Simulation summary

When Sn$_{2}$BiSbSe$_{2}$S$_{3}$ [Cm] is calculated with HSE06 (remark: doubtful: it includes the strain energy of another functional's geometry), the ΔE$_{mix}$ vs. Cm Sn$_{2}$BiSbSe$_{5}$ and Cm Sn$_{2}$BiSbS$_{5}$ is -3.684 meV atom⁻¹.